Calculated properties

We ran r2SCAN+rVV10 on a free-standing (101) slab of polar orthorhombic (Pca21) Hf₀.₅Zr₀.₅O₂ with 8 cation layers (polar axis c, Hf and Zr in alternate planes, at +1.5% biaxial strain, bare) (remark: the same calculation in HSE06 missed its lab check; it may have no barrier to the lower form; only metastable; the k-mesh can miss a band edge) and found that its ionization energy from the bulk VBM at the positive polar surface is 5.70 eV and its IP (bulk VBM, P⁻ surface) is 7.34 eV.
When a free-standing HfO₂ slab (parent phase: monoclinic P21/c, orientation: (110), cation layers: 8) (bare) is calculated with one-shot HSE06 on r2SCAN+rVV10 orbitals and geometries (remark: this method missed its lab check; the k-mesh can miss a band edge), the mean bulk-based ionization potential (IP) of the top and bottom surfaces is 6.92 eV.